{"compound": "Hg4STe3", "space_group": "R3m", "method": "PET-MAD-S 1.6 (machine-learned potential)", "average volume per atom [Å^3/atom]": 33.1}
{"compound": "SnF4", "space_group": "C2/c", "system": "at 4 GPa", "method": "mBJ", "computed band gap [eV]": 5.60}